DFT results

| compound | symmetry | case | method | shortest S–S distance [Å] | minimum interatomic distance r_min for S-Ti pairs [Å] | minimum interatomic distance r_min for S-Si pairs [Å] | shortest Ti–Ti distance [Å] | minimum interatomic distance r_min for Ti-Si pairs [Å] | shortest Si–Si distance [Å] |
|---|---|---|---|---|---|---|---|---|---|
| TiSi2 | Fddd | randomly placed S atoms on Si sites, 11.9 per 100 lattice sites, or 18% of the Si sites | PBEsol | 2.68 | 2.40 | 2.36 | 2.98 | 2.48 | 2.39 |